First-principles data

At the MACE-MPA-0 (machine-learned potential) level, HfW [Pm-3m] shows an average volume per atom of 19.0 Å3/atom.

According to SevenNet-l3i5 (machine-learned potential), AuGaSeTe [P-6m2] (remark: doubtful: it includes the strain energy of another functional's geometry) has an E_form of -0.08 eV/atom.

According to DFT-PBEsol, YCu2GaO4 [P-3m1] has an average volume per atom of 13.1 Å3/atom.

At the hybrid DFT (HSE06) level, MoSTe [P-3m1] (-1.5% biaxial strain in the (0001) plane) shows a calculated Eg of 0.39 eV.